DFT results

| Crystal | Symmetry | Method | Remark | Result |
|---|---|---|---|---|
| BeCd2Te3 | Cmc2_1, no. 36 | DFT-PBEsol | - | median energy of the optical transitions 4.204 eV |
| SrLaGa8 | C2/m, no. 12 | MACE-MPA-0 (machine-learned potential) | without LO-TO splitting | highest zone-center phonon 219 cm⁻¹ |